- B<sub>4</sub>N<sub>2</sub>PAs (#156), (11-20) surface, 4.4 Å thin film: DFT-r2SCAN electronic density of states near the Fermi level (within about 0.2 eV) 0.095 states/eV per atom